Relaxed structures from a DFT study of the reaction N-H* + SiH2(NEt2)2 → N-SiH2(NEt2)* + HNEt2 (first ligand exchange) on AlN(10-10), with one NH2 on each top Al and one H on each top N

They can include metastable forms, forms that only their symmetry keeps from distorting, and reference structures, such as a clean host or a free molecule. Many lattices were held, and may come from another functional. Learned potentials proposed many of the starting structures, and made any amorphous part.

A slab (48 Al, 8 C, 58 H, 62 N and 1 Si atoms), relaxed in r2SCAN+rVV10 with the first 72 atoms held:
177
Lattice="10.556 0 0 -4.6852 8.7729 0 0 0 32.5" pbc="T T F"
H 1.182 0.505 6
H 3.92 1.971 6
H 6.657 3.428 6
H -1.161 4.895 6
H 1.577 6.352 6
H 4.315 7.818 6
H 2.739 0.37 6.476
H 5.476 1.83 6.475
H 8.215 3.294 6.476
H 0.396 4.754 6.476
H 3.135 6.218 6.476
H 5.872 7.679 6.476
N 1.778 0.233 6.77
N 4.515 1.695 6.77
N 7.253 3.156 6.77
N -0.566 4.62 6.77
N 2.173 6.081 6.771
N 4.91 7.544 6.77
H 8.093 1.277 7.665
H 0.274 2.738 7.665
H 3.012 4.201 7.665
H 5.75 5.662 7.665
H -2.068 7.125 7.665
H 0.67 8.586 7.665
Al 1.391 0.721 8.49
Al 4.128 2.183 8.49
Al 6.866 3.645 8.49
Al -0.952 5.107 8.49
Al 1.786 6.569 8.49
Al 4.524 8.031 8.49
N 8.298 0.921 8.608
N 0.48 2.384 8.607
N 3.218 3.846 8.607
N 5.956 5.308 8.607
N -1.863 6.77 8.607
N 0.875 8.232 8.607
N 3.023 0.95 9.423
N 5.761 2.412 9.423
N -2.057 3.875 9.423
N 0.681 5.337 9.423
N 3.418 6.799 9.423
N -4.4 8.261 9.423
Al 6.633 0.752 9.457
Al 9.371 2.214 9.457
Al 1.553 3.676 9.457
Al 4.29 5.138 9.457
Al 7.028 6.6 9.457
Al -0.79 8.062 9.457
Al 0.003 0.001 11.213
N 6.924 0.212 11.232
Al 2.741 1.463 11.213
N -0.894 1.674 11.232
Al 5.479 2.925 11.213
N 1.844 3.136 11.232
Al -2.339 4.387 11.213
N 4.581 4.598 11.232
Al 0.398 5.849 11.213
N -3.237 6.06 11.232
Al 3.136 7.311 11.213
N -0.499 7.522 11.232
Al 5.278 0.001 12.131
N 1.648 0.214 12.116
Al 8.016 1.463 12.131
N 4.386 1.676 12.116
Al 0.198 2.925 12.131
N 7.124 3.138 12.116
Al 2.936 4.387 12.131
N -0.694 4.6 12.116
Al 5.673 5.849 12.131
N 2.043 6.062 12.116
Al -2.145 7.311 12.131
N 4.781 7.524 12.116
Al 1.37 0.73 13.905
N 8.293 0.943 13.923
Al 4.108 2.192 13.903
N 0.479 2.406 13.917
Al 6.848 3.654 13.903
N 3.216 3.869 13.917
Al -0.97 5.121 13.905
N 5.953 5.33 13.916
Al 1.767 6.582 13.91
N -1.862 6.795 13.921
Al 4.501 8.043 13.907
N 0.875 8.254 13.923
Al 6.65 0.725 14.835
N 3.017 0.938 14.797
Al -1.166 2.193 14.819
N 5.756 2.399 14.791
Al 1.57 3.658 14.816
N -2.059 3.867 14.795
Al 4.307 5.121 14.817
N 0.675 5.332 14.809
Al -3.511 6.58 14.815
N 3.412 6.796 14.816
Al -0.765 8.041 14.832
N 6.146 8.252 14.805
Al 10.544 0.02 16.58
N 6.932 0.208 16.637
Al 2.73 1.485 16.566
N -0.883 1.677 16.608
Al 5.465 2.945 16.558
N 1.853 3.143 16.6
Al -2.351 4.41 16.567
N 4.59 4.606 16.6
Al 0.386 5.867 16.59
N -3.229 6.069 16.598
Al 3.123 7.325 16.6
N -0.48 7.528 16.632
N 1.653 0.202 17.416
N 4.395 1.659 17.401
N 7.129 3.113 17.389
N -0.692 4.574 17.429
N 2.051 6.033 17.444
Al 8.034 1.463 17.532
Al 0.224 2.917 17.536
Al 2.962 4.363 17.532
Al 5.706 5.814 17.539
Al -2.131 7.303 17.533
N 4.797 7.493 17.457
Al 0.611 8.761 17.602
H 4.162 2.031 18.333
H 6.904 3.488 18.325
H 1.467 0.522 18.375
H -0.899 4.947 18.368
H 1.903 6.3 18.434
H 4.618 7.846 18.405
N 3.361 3.84 19.243
N 6.156 5.196 19.207
N 8.424 1.147 19.308
N 0.598 2.464 19.275
N -1.857 6.785 19.258
N 0.753 8.591 19.425
H 9.377 1.434 19.544
H 1.583 2.501 19.53
H 4.33 3.93 19.533
H 7.125 5.36 19.469
H -0.998 7.147 19.667
H 5.037 0.686 19.786
H 7.795 1.657 19.925
H -2.576 6.974 19.947
H 0.098 2.938 20.019
H 2.781 4.122 20.024
H 5.597 5.354 20.032
H 1.773 6.51 20.088
H 3.813 6.36 20.275
H 3.453 8.642 20.518
H -1.578 4.838 20.891
Si 1.251 7.728 20.87
H 0.914 4.924 21.037
H 5.128 7.182 21.124
C 4.087 6.843 21.217
N 3.205 8.019 21.336
H 5.678 0.164 21.768
H -0.934 3.457 21.826
C -1.058 4.547 21.808
H 9.997 0.927 21.871
C 0.307 5.231 21.898
N 0.291 6.683 21.925
H -1.792 8.516 21.939
H 4.532 4.956 22.153
H -2.476 6.927 22.319
C 3.939 5.854 22.355
H 7.506 0.933 22.478
H 2.896 5.552 22.468
C 8.134 0.044 22.561
H -1.692 4.804 22.661
C -1.85 7.737 22.707
C 9.589 0.44 22.763
H 0.818 4.839 22.799
H 5.544 8.36 22.997
C -0.446 7.243 23.055
H 4.283 6.264 23.308
H 3.07 8.253 23.42
H 0.115 8.089 23.469
H 9.666 1.146 23.595
H -2.343 8.163 23.588
H -0.505 6.488 23.852

A slab (48 Al, 8 C, 58 H, 62 N and 1 Si atoms), relaxed in r2SCAN+rVV10 with the first 72 atoms held:
177
Lattice="10.556 0 0 -4.6852 8.7729 0 0 0 32.5" pbc="T T F"
H 1.182 0.505 6
H 3.92 1.971 6
H 6.657 3.428 6
H -1.161 4.895 6
H 1.577 6.352 6
H 4.315 7.818 6
H 2.739 0.37 6.476
H 5.476 1.83 6.475
H 8.215 3.294 6.476
H 0.396 4.754 6.476
H 3.135 6.218 6.476
H 5.872 7.679 6.476
N 1.778 0.233 6.77
N 4.515 1.695 6.77
N 7.253 3.156 6.77
N -0.566 4.62 6.77
N 2.173 6.081 6.771
N 4.91 7.544 6.77
H 8.093 1.277 7.665
H 0.274 2.738 7.665
H 3.012 4.201 7.665
H 5.75 5.662 7.665
H -2.068 7.125 7.665
H 0.67 8.586 7.665
Al 1.391 0.721 8.49
Al 4.128 2.183 8.49
Al 6.866 3.645 8.49
Al -0.952 5.107 8.49
Al 1.786 6.569 8.49
Al 4.524 8.031 8.49
N 8.298 0.921 8.608
N 0.48 2.384 8.607
N 3.218 3.846 8.607
N 5.956 5.308 8.607
N -1.863 6.77 8.607
N 0.875 8.232 8.607
N 3.023 0.95 9.423
N 5.761 2.412 9.423
N -2.057 3.875 9.423
N 0.681 5.337 9.423
N 3.418 6.799 9.423
N -4.4 8.261 9.423
Al 6.633 0.752 9.457
Al 9.371 2.214 9.457
Al 1.553 3.676 9.457
Al 4.29 5.138 9.457
Al 7.028 6.6 9.457
Al -0.79 8.062 9.457
Al 0.003 0.001 11.213
N 6.924 0.212 11.232
Al 2.741 1.463 11.213
N -0.894 1.674 11.232
Al 5.479 2.925 11.213
N 1.844 3.136 11.232
Al -2.339 4.387 11.213
N 4.581 4.598 11.232
Al 0.398 5.849 11.213
N -3.237 6.06 11.232
Al 3.136 7.311 11.213
N -0.499 7.522 11.232
Al 5.278 0.001 12.131
N 1.648 0.214 12.116
Al 8.016 1.463 12.131
N 4.386 1.676 12.116
Al 0.198 2.925 12.131
N 7.124 3.138 12.116
Al 2.936 4.387 12.131
N -0.694 4.6 12.116
Al 5.673 5.849 12.131
N 2.043 6.062 12.116
Al -2.145 7.311 12.131
N 4.781 7.524 12.116
Al 1.368 0.731 13.903
N 8.29 0.943 13.923
Al 4.106 2.192 13.901
N 0.477 2.406 13.917
Al 6.846 3.655 13.902
N 3.214 3.869 13.917
Al -0.972 5.122 13.904
N 5.95 5.329 13.916
Al 1.765 6.582 13.909
N -1.864 6.796 13.921
Al 4.498 8.043 13.906
N 0.872 8.254 13.922
Al 6.646 0.726 14.833
N 3.014 0.939 14.795
Al -1.169 2.194 14.816
N 5.754 2.4 14.791
Al 1.567 3.66 14.815
N -2.062 3.868 14.794
Al 4.304 5.122 14.816
N 0.672 5.333 14.809
Al -3.514 6.581 14.812
N 3.409 6.796 14.816
Al -0.768 8.042 14.831
N 6.144 8.253 14.803
Al 10.539 0.022 16.575
N 6.923 0.209 16.636
Al 2.724 1.488 16.562
N -0.889 1.679 16.604
Al 5.459 2.946 16.556
N 1.847 3.145 16.598
Al -2.356 4.411 16.566
N 4.583 4.607 16.598
Al 0.381 5.869 16.589
N -3.235 6.069 16.594
Al 3.116 7.327 16.6
N -0.486 7.53 16.629
N 1.648 0.205 17.41
N 4.387 1.664 17.399
N 7.123 3.115 17.389
N -0.697 4.577 17.429
N 2.045 6.036 17.445
Al 8.027 1.464 17.526
Al 0.218 2.918 17.533
Al 2.955 4.366 17.53
Al 5.699 5.817 17.534
Al -2.139 7.307 17.525
N 4.792 7.496 17.452
Al 0.601 8.765 17.601
H 4.154 2.038 18.329
H 6.897 3.489 18.325
H 1.463 0.525 18.368
H -0.907 4.949 18.368
H 1.89 6.303 18.434
H 4.616 7.847 18.4
N 3.35 3.842 19.241
N 6.14 5.208 19.206
N 8.422 1.133 19.296
N 0.591 2.456 19.269
N -1.875 6.798 19.252
N 0.729 8.598 19.424
H 9.38 1.406 19.527
H 1.575 2.499 19.526
H 4.317 3.942 19.535
H 7.109 5.376 19.468
H -1.018 7.165 19.659
H 5.013 0.694 19.783
H 7.807 1.649 19.923
H -2.597 7.005 19.934
H 0.085 2.921 20.015
H 2.763 4.117 20.02
H 5.58 5.38 20.028
H 1.721 6.501 20.084
H 3.757 6.32 20.301
H 3.418 8.609 20.486
H -1.66 4.864 20.854
Si 1.206 7.723 20.869
H 0.834 4.919 21.003
C 4.024 6.818 21.237
H 5.072 7.136 21.157
N 3.162 8.011 21.319
H 5.632 0.146 21.781
H 9.989 0.892 21.814
H -1.029 3.462 21.764
C -1.143 4.553 21.766
C 0.229 5.223 21.865
N 0.23 6.675 21.91
H -1.851 8.513 21.95
H 4.412 4.942 22.217
H -2.54 6.924 22.317
H 7.492 0.973 22.393
C 3.837 5.856 22.393
C 8.1 0.075 22.516
H 2.785 5.582 22.497
H -1.774 4.8 22.624
C 9.561 0.446 22.718
C -1.907 7.726 22.71
H 0.731 4.815 22.764
C -0.502 7.226 23.046
H 5.495 8.36 22.989
H 4.177 6.279 23.341
H 3.013 8.327 23.391
H 9.644 1.179 23.525
H 0.061 8.07 23.461
H -2.393 8.145 23.598
H -0.558 6.466 23.839

A slab (48 Al, 8 C, 58 H, 62 N and 1 Si atoms), relaxed in r2SCAN+rVV10 with the first 72 atoms held:
177
Lattice="10.556 0 0 -4.6852 8.7729 0 0 0 32.5" pbc="T T F"
H 1.182 0.505 6
H 3.92 1.971 6
H 6.657 3.428 6
H -1.161 4.895 6
H 1.577 6.352 6
H 4.315 7.818 6
H 2.739 0.37 6.476
H 5.476 1.83 6.475
H 8.215 3.294 6.476
H 0.396 4.754 6.476
H 3.135 6.218 6.476
H 5.872 7.679 6.476
N 1.778 0.233 6.77
N 4.515 1.695 6.77
N 7.253 3.156 6.77
N -0.566 4.62 6.77
N 2.173 6.081 6.771
N 4.91 7.544 6.77
H 8.093 1.277 7.665
H 0.274 2.738 7.665
H 3.012 4.201 7.665
H 5.75 5.662 7.665
H -2.068 7.125 7.665
H 0.67 8.586 7.665
Al 1.391 0.721 8.49
Al 4.128 2.183 8.49
Al 6.866 3.645 8.49
Al -0.952 5.107 8.49
Al 1.786 6.569 8.49
Al 4.524 8.031 8.49
N 8.298 0.921 8.608
N 0.48 2.384 8.607
N 3.218 3.846 8.607
N 5.956 5.308 8.607
N -1.863 6.77 8.607
N 0.875 8.232 8.607
N 3.023 0.95 9.423
N 5.761 2.412 9.423
N -2.057 3.875 9.423
N 0.681 5.337 9.423
N 3.418 6.799 9.423
N -4.4 8.261 9.423
Al 6.633 0.752 9.457
Al 9.371 2.214 9.457
Al 1.553 3.676 9.457
Al 4.29 5.138 9.457
Al 7.028 6.6 9.457
Al -0.79 8.062 9.457
Al 0.003 0.001 11.213
N 6.924 0.212 11.232
Al 2.741 1.463 11.213
N -0.894 1.674 11.232
Al 5.479 2.925 11.213
N 1.844 3.136 11.232
Al -2.339 4.387 11.213
N 4.581 4.598 11.232
Al 0.398 5.849 11.213
N -3.237 6.06 11.232
Al 3.136 7.311 11.213
N -0.499 7.522 11.232
Al 5.278 0.001 12.131
N 1.648 0.214 12.116
Al 8.016 1.463 12.131
N 4.386 1.676 12.116
Al 0.198 2.925 12.131
N 7.124 3.138 12.116
Al 2.936 4.387 12.131
N -0.694 4.6 12.116
Al 5.673 5.849 12.131
N 2.043 6.062 12.116
Al -2.145 7.311 12.131
N 4.781 7.524 12.116
Al 1.37 0.731 13.903
N 8.292 0.943 13.922
Al 4.108 2.192 13.903
N 0.478 2.407 13.916
Al 6.846 3.656 13.903
N 3.214 3.868 13.917
Al -0.972 5.121 13.906
N 5.952 5.33 13.917
Al 1.763 6.581 13.906
N -1.863 6.795 13.923
Al 4.5 8.043 13.905
N 0.871 8.253 13.921
Al 6.645 0.727 14.828
N 3.016 0.939 14.797
Al -1.169 2.196 14.814
N 5.756 2.403 14.796
Al 1.568 3.659 14.816
N -2.064 3.869 14.801
Al 4.306 5.12 14.817
N 0.672 5.333 14.811
Al -3.512 6.58 14.817
N 3.408 6.792 14.806
Al -0.768 8.041 14.834
N -4.408 8.253 14.798
Al 10.539 0.024 16.569
N 6.92 0.208 16.623
Al 2.727 1.486 16.565
N -0.886 1.684 16.6
Al 5.464 2.945 16.566
N 1.849 3.143 16.6
Al -2.355 4.409 16.576
N 4.589 4.605 16.601
Al 0.382 5.87 16.591
N -3.232 6.067 16.604
Al 3.117 7.328 16.584
N -0.484 7.531 16.635
N 1.647 0.203 17.41
N 4.39 1.66 17.405
N 7.129 3.111 17.412
N -0.694 4.577 17.434
N 2.049 6.035 17.436
N 4.788 7.5 17.422
Al 8.035 1.446 17.52
Al 0.219 2.916 17.533
Al 2.958 4.364 17.529
Al 5.691 5.835 17.533
Al -2.136 7.307 17.535
Al 0.61 8.767 17.598
H 4.155 2.046 18.331
H 1.451 0.525 18.366
H 6.914 3.458 18.358
H -0.903 4.948 18.374
H 1.927 6.318 18.424
H 4.585 7.889 18.354
N 8.435 0.965 19.242
N 3.355 3.82 19.235
N 6.058 5.3 19.245
N 0.578 2.443 19.268
N -1.85 6.816 19.268
N 0.781 8.606 19.427
H 1.557 2.474 19.538
H 4.311 3.985 19.537
H 9.301 1.365 19.6
H 7.018 5.423 19.554
H -0.989 7.182 19.669
H 5.008 0.67 19.795
H 7.68 1.15 19.895
H 0.06 2.889 20.017
H 2.743 4.044 20.01
H 5.455 5.539 20.021
H -2.572 7.024 19.95
H 2.004 6.617 20.059
H 3.823 8.128 20.585
H 0.866 4.989 20.792
Si 1.369 7.762 20.845
H -1.617 4.961 20.938
H 3.559 5.84 21.212
N 3.419 7.88 21.5
H -0.146 0.616 21.597
H -0.919 3.517 21.72
C 0.381 5.25 21.74
H 5.902 0.187 21.768
C -1.007 4.608 21.775
C 3.945 6.569 21.933
H 5.041 6.559 21.859
N 0.405 6.698 21.861
H 7.954 1.113 22.015
H -1.623 8.567 22.094
C 8.439 0.219 22.413
H -2.32 6.98 22.437
H 0.987 4.785 22.543
C 9.933 0.448 22.57
H -1.531 4.831 22.708
C -1.653 7.754 22.826
C -0.244 7.215 23.061
H 5.751 8.377 23.05
H -0.44 1.333 23.187
C 3.517 6.191 23.339
H 7.959 0.023 23.375
H 3.761 5.142 23.525
H 2.439 6.321 23.462
H 0.363 8.03 23.476
H -0.268 6.424 23.825
H -2.082 8.147 23.755
H 4.029 6.786 24.099

A slab (48 Al, 8 C, 58 H, 62 N and 1 Si atoms), relaxed in r2SCAN+rVV10 with the first 72 atoms held:
177
Lattice="10.556 0 0 -4.6852 8.7729 0 0 0 32.5" pbc="T T F"
H 1.182 0.505 6
H 3.92 1.971 6
H 6.657 3.428 6
H -1.161 4.895 6
H 1.577 6.352 6
H 4.315 7.818 6
H 2.739 0.37 6.476
H 5.476 1.83 6.475
H 8.215 3.294 6.476
H 0.396 4.754 6.476
H 3.135 6.218 6.476
H 5.872 7.679 6.476
N 1.778 0.233 6.77
N 4.515 1.695 6.77
N 7.253 3.156 6.77
N -0.566 4.62 6.77
N 2.173 6.081 6.771
N 4.91 7.544 6.77
H 8.093 1.277 7.665
H 0.274 2.738 7.665
H 3.012 4.201 7.665
H 5.75 5.662 7.665
H -2.068 7.125 7.665
H 0.67 8.586 7.665
Al 1.391 0.721 8.49
Al 4.128 2.183 8.49
Al 6.866 3.645 8.49
Al -0.952 5.107 8.49
Al 1.786 6.569 8.49
Al 4.524 8.031 8.49
N 8.298 0.921 8.608
N 0.48 2.384 8.607
N 3.218 3.846 8.607
N 5.956 5.308 8.607
N -1.863 6.77 8.607
N 0.875 8.232 8.607
N 3.023 0.95 9.423
N 5.761 2.412 9.423
N -2.057 3.875 9.423
N 0.681 5.337 9.423
N 3.418 6.799 9.423
N -4.4 8.261 9.423
Al 6.633 0.752 9.457
Al 9.371 2.214 9.457
Al 1.553 3.676 9.457
Al 4.29 5.138 9.457
Al 7.028 6.6 9.457
Al -0.79 8.062 9.457
Al 0.003 0.001 11.213
N 6.924 0.212 11.232
Al 2.741 1.463 11.213
N -0.894 1.674 11.232
Al 5.479 2.925 11.213
N 1.844 3.136 11.232
Al -2.339 4.387 11.213
N 4.581 4.598 11.232
Al 0.398 5.849 11.213
N -3.237 6.06 11.232
Al 3.136 7.311 11.213
N -0.499 7.522 11.232
Al 5.278 0.001 12.131
N 1.648 0.214 12.116
Al 8.016 1.463 12.131
N 4.386 1.676 12.116
Al 0.198 2.925 12.131
N 7.124 3.138 12.116
Al 2.936 4.387 12.131
N -0.694 4.6 12.116
Al 5.673 5.849 12.131
N 2.043 6.062 12.116
Al -2.145 7.311 12.131
N 4.781 7.524 12.116
Al 1.369 0.732 13.904
N 8.292 0.943 13.922
Al 4.108 2.193 13.904
N 0.477 2.407 13.917
Al 6.844 3.655 13.904
N 3.214 3.868 13.917
Al -0.974 5.12 13.905
N 5.951 5.329 13.916
Al 1.763 6.581 13.905
N -1.864 6.794 13.921
Al 4.501 8.043 13.904
N 0.872 8.255 13.923
Al 6.649 0.729 14.831
N 3.016 0.941 14.801
Al -1.169 2.195 14.818
N 5.754 2.402 14.802
Al 1.569 3.657 14.817
N -2.066 3.867 14.799
Al 4.305 5.119 14.817
N 0.672 5.332 14.806
Al -3.514 6.581 14.815
N 3.408 6.793 14.805
Al -0.771 8.043 14.827
N -4.409 8.254 14.799
Al 10.539 0.023 16.573
N 6.93 0.214 16.632
Al 2.725 1.484 16.573
N -0.885 1.684 16.603
Al 5.462 2.944 16.574
N 1.851 3.142 16.601
Al 8.195 4.407 16.572
N 4.586 4.603 16.601
Al 0.375 5.871 16.581
N -3.236 6.065 16.6
Al 3.124 7.331 16.581
N -0.489 7.533 16.623
N 1.65 0.195 17.415
N 4.39 1.653 17.424
N 7.125 3.114 17.418
N -0.698 4.58 17.422
N 2.045 6.035 17.422
N 4.788 7.499 17.425
Al 8.044 1.458 17.546
Al 0.216 2.922 17.533
Al 2.959 4.364 17.531
Al 5.69 5.834 17.535
Al -2.138 7.298 17.532
Al 0.617 8.763 17.569
H 1.444 0.548 18.36
H 4.176 2.031 18.359
H 6.916 3.46 18.364
H -0.919 4.944 18.361
H 1.927 6.335 18.395
H 4.577 7.873 18.363
N 8.497 1.007 19.247
N 0.624 2.457 19.25
N 6.043 5.309 19.248
N 3.342 3.863 19.251
N -1.831 6.775 19.254
N 0.778 8.447 19.381
H 9.455 1.203 19.526
H 1.595 2.572 19.53
H 4.305 4.023 19.536
H 7.004 5.385 19.568
H -0.946 7.086 19.645
H 4.675 0.156 19.822
H 7.894 1.168 20.043
H 0.049 2.738 20.034
H 2.749 4.154 20.019
H 5.448 5.596 20.015
H -2.538 6.971 19.952
H 2.856 7.057 19.996
H 0.47 5.43 20.293
Si 1.755 7.836 20.648
H 1.457 0.249 20.693
H 4.851 8.03 21.158
C 0.536 5.47 21.389
H 6.98 0.129 21.528
H -1.074 4.03 21.572
H 1.32 4.742 21.677
H -1.587 5.716 21.737
C 1.529 0.354 21.78
H 6.639 6.469 21.849
N 0.927 6.818 21.777
H 2.061 1.29 21.984
C -0.791 5.008 21.978
H -0.408 1.262 22.06
H 4.982 5.941 22.14
N 5.153 7.998 22.13
H -2.541 8.31 22.17
C 0.137 0.377 22.409
C 5.726 6.693 22.432
H -0.73 4.909 23.065
C 1.144 7.009 23.214
H 2.071 7.573 23.374
H 0.225 0.485 23.496
H -0.137 8.728 23.467
H 1.306 6.026 23.68
H -0.945 7.19 23.789
C 6.042 6.53 23.909
C -0.004 7.734 23.905
H 6.358 5.505 24.116
H -3.704 7.193 24.225
H 5.162 6.755 24.517
H 0.193 7.857 24.975

A slab (48 Al, 8 C, 58 H, 62 N and 1 Si atoms), relaxed in r2SCAN+rVV10 with the first 72 atoms held:
177
Lattice="10.556 0 0 -4.6852 8.7729 0 0 0 32.5" pbc="T T F"
H 1.182 0.505 6
H 3.92 1.971 6
H 6.657 3.428 6
H -1.161 4.895 6
H 1.577 6.352 6
H 4.315 7.818 6
H 2.739 0.37 6.476
H 5.476 1.83 6.475
H 8.215 3.294 6.476
H 0.396 4.754 6.476
H 3.135 6.218 6.476
H 5.872 7.679 6.476
N 1.778 0.233 6.77
N 4.515 1.695 6.77
N 7.253 3.156 6.77
N -0.566 4.62 6.77
N 2.173 6.081 6.771
N 4.91 7.544 6.77
H 8.093 1.277 7.665
H 0.274 2.738 7.665
H 3.012 4.201 7.665
H 5.75 5.662 7.665
H -2.068 7.125 7.665
H 0.67 8.586 7.665
Al 1.391 0.721 8.49
Al 4.128 2.183 8.49
Al 6.866 3.645 8.49
Al -0.952 5.107 8.49
Al 1.786 6.569 8.49
Al 4.524 8.031 8.49
N 8.298 0.921 8.608
N 0.48 2.384 8.607
N 3.218 3.846 8.607
N 5.956 5.308 8.607
N -1.863 6.77 8.607
N 0.875 8.232 8.607
N 3.023 0.95 9.423
N 5.761 2.412 9.423
N -2.057 3.875 9.423
N 0.681 5.337 9.423
N 3.418 6.799 9.423
N -4.4 8.261 9.423
Al 6.633 0.752 9.457
Al 9.371 2.214 9.457
Al 1.553 3.676 9.457
Al 4.29 5.138 9.457
Al 7.028 6.6 9.457
Al -0.79 8.062 9.457
Al 0.003 0.001 11.213
N 6.924 0.212 11.232
Al 2.741 1.463 11.213
N -0.894 1.674 11.232
Al 5.479 2.925 11.213
N 1.844 3.136 11.232
Al -2.339 4.387 11.213
N 4.581 4.598 11.232
Al 0.398 5.849 11.213
N -3.237 6.06 11.232
Al 3.136 7.311 11.213
N -0.499 7.522 11.232
Al 5.278 0.001 12.131
N 1.648 0.214 12.116
Al 8.016 1.463 12.131
N 4.386 1.676 12.116
Al 0.198 2.925 12.131
N 7.124 3.138 12.116
Al 2.936 4.387 12.131
N -0.694 4.6 12.116
Al 5.673 5.849 12.131
N 2.043 6.062 12.116
Al -2.145 7.311 12.131
N 4.781 7.524 12.116
Al 1.37 0.732 13.905
N 8.291 0.943 13.922
Al 4.108 2.193 13.904
N 0.477 2.406 13.916
Al 6.844 3.654 13.904
N 3.215 3.868 13.916
Al -0.974 5.12 13.904
N 5.952 5.329 13.916
Al 1.764 6.581 13.905
N -1.864 6.795 13.922
Al 4.501 8.043 13.904
N 0.872 8.254 13.922
Al 6.648 0.728 14.83
N 3.017 0.941 14.803
Al -1.169 2.195 14.816
N 5.753 2.401 14.802
Al 1.569 3.657 14.815
N -2.065 3.867 14.798
Al 4.307 5.119 14.817
N 0.672 5.331 14.805
Al -3.514 6.581 14.817
N 3.41 6.793 14.804
Al -0.77 8.043 14.828
N -4.409 8.254 14.801
Al 10.539 0.021 16.576
N 6.929 0.213 16.629
Al 2.729 1.483 16.575
N -0.886 1.682 16.6
Al 5.461 2.942 16.575
N 1.853 3.141 16.598
Al 8.194 4.41 16.57
N 4.588 4.602 16.6
Al 0.375 5.871 16.579
N -3.237 6.067 16.603
Al 3.127 7.332 16.581
N -0.487 7.534 16.627
N 1.649 0.198 17.415
N 4.394 1.648 17.435
N 7.124 3.118 17.411
N -0.697 4.579 17.42
N 2.046 6.033 17.416
N 4.788 7.498 17.43
Al 8.041 1.462 17.54
Al 0.215 2.918 17.524
Al 2.959 4.365 17.524
Al 5.69 5.831 17.543
Al -2.138 7.302 17.532
Al 0.625 8.757 17.579
H 1.453 0.544 18.364
H 4.177 2.026 18.368
H 6.921 3.455 18.362
H -0.919 4.939 18.36
H 1.93 6.33 18.388
H 4.573 7.872 18.368
N 8.453 1.026 19.247
N 0.622 2.459 19.247
N 3.339 3.866 19.244
N 6.041 5.299 19.258
N -1.842 6.795 19.258
N 0.813 8.419 19.389
H 1.584 2.66 19.513
H 4.311 3.998 19.515
H 9.391 1.21 19.583
H 7.001 5.389 19.578
H -0.958 7.1 19.653
H 4.726 0.13 19.852
H -2.556 7 19.948
H 7.819 1.16 20.022
H 0.031 2.788 20.003
H 2.773 4.197 20.017
H 5.442 5.588 20.021
H 2.903 7.01 19.951
H 0.431 5.427 20.179
Si 1.801 7.765 20.628
H 2.933 1.217 20.662
H 0.509 0.867 20.755
H 5.43 7.664 21.089
C 0.544 5.395 21.272
H 7.052 0.012 21.55
H -1.06 3.945 21.461
H 1.328 4.642 21.48
N 0.457 0.625 21.743
C 2.964 0.841 21.692
H -1.564 5.625 21.709
N 0.974 6.71 21.729
H -1.52 8.539 21.667
H -3.531 7.366 21.792
C -0.76 4.908 21.89
C 6.101 7.969 21.902
H 3.81 1.324 22.193
C 1.645 1.162 22.396
H 1.53 2.252 22.459
H -0.657 4.761 22.969
C 1.284 6.77 23.162
C 5.454 7.634 23.237
H 5.237 6.564 23.306
H 2.228 7.307 23.316
H 4.522 8.194 23.349
H 1.672 0.801 23.43
H 1.461 5.747 23.524
H 0.102 8.49 23.721
H -0.769 6.961 23.854
C 0.202 7.439 24.001
H 6.105 7.893 24.076
H 0.455 7.392 25.065
